Within DFT (PBE), HfSiC2 [P63mc, No. 186] (remark: doubtful) is found to have a reciprocal of the direction-averaged inverse hole effective mass of 1.133 m₀.
Within PW91, LaYO3 [P3m1] (remark: doubtful) is found to have a reciprocal of the direction-averaged inverse hole effective mass of 1.235 m₀.
Sr2HfTiO6 [Amm2, No. 38] (+3% biaxial strain in the (001) plane) was studied in r2SCAN meta-GGA (remark: doubtful), where its reciprocal of the direction-averaged inverse hole effective mass equals 1.571 m₀.
Ga2AlBAs4 [Pmm2, No. 25] was studied in DFT-LDA (remark: doubtful), where its reciprocal of the direction-averaged inverse hole effective mass equals 0.762 m₀.
GaAlO3 [R3, No. 146] (+0.75% biaxial strain in the (0001) plane) was studied in DFT (PBE), where its reciprocal of the direction-averaged inverse hole effective mass equals 2.238 m₀, its strain energy equals 1.476 meV/atom and its direction-averaged in-plane stress σip (positive for tension) equals 3.559 GPa.
Within DFT (PBE), InGaAl2Sb4 [Pmm2, No. 25] (at 2 GPa) is found to have a reciprocal of the direction-averaged inverse hole effective mass of 0.091 m₀.
Within r2SCAN meta-GGA, Ba2TiSnO6 [P4/mmm, No. 123] (remark: doubtful) is found to have a reciprocal of the direction-averaged inverse hole effective mass of 1.450 m₀.
Within LDA+SOC, ordered AlSb0.25As0.75 [P-43m, No. 215] is found to have a reciprocal of the direction-averaged inverse hole effective mass of 0.183 m₀, an arithmetic mean of the Voigt and Reuss shear moduli of 37.64 GPa, an E_VRH of 95.65 GPa, a single-crystal elastic constant C11 of 103.7 GPa and a single-crystal elastic constant C12 of 52.38 GPa.
Y3Si6N11 [P4bm, No. 100] (+3% biaxial strain in the (001) plane, other dimensions held) was studied in GFN1-xTB (tight binding) (remark: doubtful), where its reciprocal of the direction-averaged inverse hole effective mass equals 4.301 m₀.
Al4PAsSb2 [Cm, No. 8] (+2% biaxial strain in the (100) plane) was studied in PBE+D3(BJ), where its reciprocal of the direction-averaged inverse hole effective mass equals 0.209 m₀, its strain energy equals 8.052 meV/atom and its direction-averaged in-plane stress σip (positive for tension) equals 2.573 GPa.
Within r2SCAN meta-GGA, TaSbO5 [I4mm, No. 107] (at 5 GPa) (remark: doubtful) is found to have a reciprocal of the direction-averaged inverse hole effective mass of 1.435 m₀.
SrHfO3 [P4mm, No. 99] was studied in r2SCAN meta-GGA (remark: doubtful), where its reciprocal of the direction-averaged inverse hole effective mass equals 1.245 m₀.
GaAlS3 [Cm] was studied in DFT (PBEsol) (remark: doubtful), where its reciprocal of the direction-averaged inverse hole effective mass equals 1.064 m₀.
Within PBE+D3, BiSbSe2Te [R3m, No. 160] is found to have a reciprocal of the direction-averaged inverse hole effective mass of 0.124 m₀.
In3ClBr2 [P-6m2, No. 187] was studied in DFT (PBEsol), where its reciprocal of the direction-averaged inverse hole effective mass equals 0.210 m₀, its arithmetic mean of the Voigt and Reuss shear moduli equals 3.61 GPa, its E_VRH equals 10.17 GPa, its single-crystal elastic constant C11 equals 18.10 GPa and its single-crystal elastic constant C12 equals 16.42 GPa.
Within PBEsol+U, rutile NiF2 (remark: doubtful) is found to have a reciprocal of the direction-averaged inverse hole effective mass of 2.286 m₀.
ordered Ga0.5Al0.5N [P3m1, No. 156] was studied in GLLB-SC, where its reciprocal of the direction-averaged inverse hole effective mass equals 0.664 m₀.
SrPbTi2O6 [Pmm2, No. 25] was studied in DFT (PBEsol) (remark: doubtful), where its reciprocal of the direction-averaged inverse hole effective mass equals 0.956 m₀.
InGa2AlO6 [R3] was studied in PBE+D3(BJ), where its reciprocal of the direction-averaged inverse hole effective mass equals 1.700 m₀.
beta-NaS (-3% biaxial strain in the (11-20) plane) was studied in DFT (PBEsol), where its reciprocal of the direction-averaged inverse hole effective mass equals 0.823 m₀, its strain energy equals 7.451 meV/atom and its direction-averaged in-plane stress σip (positive for tension) equals -1.631 GPa.
Within DFT-LDA, Ta2Mo2O11 [R-3m] (+1.5% uniaxial strain along [11-20]) (remark: doubtful) is found to have a reciprocal of the direction-averaged inverse hole effective mass of 2.176 m₀.
ordered WS1.5Se0.5 [P3m1, No. 156] (+3% uniaxial strain along [11-20]) was studied in GLLB-SC, where its reciprocal of the direction-averaged inverse hole effective mass equals 0.656 m₀.
kalsilite KAlSiO4 [P31c, No. 159] (-2% biaxial strain in the (0001) plane) was studied in AM05, where its reciprocal of the direction-averaged inverse hole effective mass equals 1.908 m₀, its strain energy equals 4.371 meV/atom and its direction-averaged in-plane stress σip (positive for tension) equals -2.512 GPa.
Within GFN1-xTB (tight binding), GeC7 [P-43m, No. 215] (-0.5% biaxial strain in the (001) plane) is found to have a reciprocal of the direction-averaged inverse hole effective mass of 0.463 m₀, a strain energy of 0.869 meV/atom and a direction-averaged in-plane stress σip (positive for tension) of -3.922 GPa.